ωB97M-V/SMD//B3LYP-D4 run on the aqueous cleavage of the Zn-O bond of Zn(OH)(H2O)2-OIn(OH)2(H2O) (a cluster model of an oxide of In, Ga, Zn or Sn, such as IGZO or ITO) by HF with H3O⁺, 3 further explicit waters, etchant at 1 mol/L, its parts already together, a path on which the metal first binds the new group (remark: this method missed its lab check; the metal has fewer neighbors than in many solids, so may react far more easily than its film; the metal may hold too few waters; ωB97M-V's barriers on metals are below measured ones; forms with a further bridge, which can be much lower, were left out) finished: gas-phase electronic part of the Gibbs energy barrier at 25 °C = 16.1 kJ/mol, continuum solvation part of the Gibbs energy barrier at 25 °C = 14.8 kJ/mol, zero-point part of the Gibbs energy barrier at 25 °C = 0.2 kJ/mol, thermal enthalpy part of the Gibbs energy barrier at 25 °C = -4.0 kJ/mol, entropic (-TΔS) part of the Gibbs energy barrier at 25 °C = 7.9 kJ/mol
rev-vdW-DF2 run on uncovered (0001) face of ruthenium, band of the symmetric C-H stretch of CH3 bonded to N (4 modes per cell) at the reacting site after the step Ti(NMe2)4 → Ti(NMe2)3* + NMe2*, lateral cell size 1.0 nm² (remark: not checked against measurements; the product may have lower forms) finished: infrared intensity (per cell, field normal to the surface) = 89 km/mol